Computed values

crystal  system  theory  remark  initial-state zinc 1s core-electron binding energy minus its mean value in the film without defects [eV]  initial-state contribution to the Zn 1s binding energy shift, referenced to the same atom with no defect present [eV]
amorphous InGaZnO₄ quenched at 3 K/ps  Zn atom (bonded to 4 O; 2.85 Å from the defect) at interstitial H (charge +1; as a hydroxyl; nearest metals Zn at 2.5 Å, Zn at 2.6 Å, In at 2.7 Å, Zn at 2.9 Å and Zn at 3.0 Å)  r²SCAN  not checked against measurements; a learned potential made the glass; without the cell's charged background, about 0.2 eV higher per unit of positive charge; with the core hole its sign may differ  0.21  0.07